Simulation summary

Crystal  Space group  Functional  Remark  E_mix (ref. TaNbN and TaNbC, both P31m) [meV per atom]
Nb3Ta3C2N  P3  LAK  doubtful: it includes the strain energy of another functional's geometry  -14.13